Computed values

- substitutional Ta on Ti sites at the (113) twin boundary in C54 TiSi2, 2.79 nm⁻² solute, setting a < b < c: DFT-r2SCAN (remark: the solute's site lies off the boundary plane) nearest-neighbor Ta-Si distance (shortest) 2.50 Å, nearest-neighbor Ta-Ti distance (shortest) 3.15 Å, Bader charge qB of the Ta impurity 0.86 e, normal expansion relative to the clean grain boundary 0.02 Å